clean monoclinic HfO2(-111) slab, surface Hf atom (bonded to 6 O, and to F of the adsorbate; 1.3 Å below the adsorbate-free surface's top heavy atom; one of 2 alike) beside intact adsorbed WF6, θ = 0.76 nm⁻² by PBEsol ΔSCF on r2SCAN+rVV10 geometries (remark: its lab check passed, but had no case like this; at best metastable, as a reacted form is lower; less sure for a transition metal in a compound) → Hf 4f7/2 relative binding energy (substrate line set to zero) 0.14 eV